Computed values

r2SCAN run on Ta4NiP (P4/mcc) finished: theoretical band gap = 0.00 eV
HSE06 run on IrPd3As8 (R-3), (0001) surface, 3.5 Å film finished: theoretical band gap = 0.00 eV